{"formula": "rhabdophane-type NdPO4", "case": "copper interstitial", "xc": "DFT (r2SCAN)", "remark": "4f moments left out", "change in total magnetic moment of the cell on adding one Cu atom [μ_B]": 1}
{"formula": "Ni3B", "sg": "Pnma", "case": "copper interstitial", "xc": "DFT (r2SCAN)", "change in total magnetic moment of the cell on adding one Cu atom [μ_B]": 0.00}